Simulation summary

GGA-PBE run on F8GePd (Imm2) finished: E_form = -1.70 eV/atom
r²SCAN run on Li7Na (Fm-3m) finished: E_form = 0.02 eV/atom
r2SCAN+rVV10 run on PbSbF7 (P-1) finished: E_form = -2.61 eV/atom
GGA-PBE run on Cr2FeTe4 (C2/m) finished: E_form = -0.11 eV/atom